First-principles data

Calculations on KPuBr<sub>6</sub> (space group R-3) with r2SCAN+rVV10 yield a first-neighbor distance r(Pu–Br) of 2.68 angstrom and a first-neighbor distance r(K–Br) of 3.28 angstrom. Calculations on KEuVO<sub>4</sub> (space group Cmcm) with DFT (r2SCAN) yield a first-neighbor distance r(V–O) of 1.70 angstrom, a first-neighbor distance r(Eu–O) of 2.41 angstrom and a first-neighbor distance r(K–O) of 2.62 angstrom.